Simulation summary

## tetragonal Hg3SnSe4 (space group I-42m), -1% uniaxial strain along [100]
HSE results
theoretical minimum direct band gap: 1.619 eV
strain energy: 0.174 meV per atom
uniaxial stress (tension positive): -0.175 GPa

## chalcopyrite CuBSe2 (space group I-42d), -3% biaxial strain in the (001) plane
GGA-PBEsol results
theoretical minimum direct band gap: 1.687 eV

## monoclinic Ti2KCsO12I2 (space group C2), +2.4% biaxial strain in the (001) plane, other dimensions held
vdW-DF2 results
theoretical minimum direct band gap: 1.879 eV

## rhombohedral Sc2CF2 (space group R-3m)
evGW0@r2SCAN results
theoretical minimum direct band gap: 2.888 eV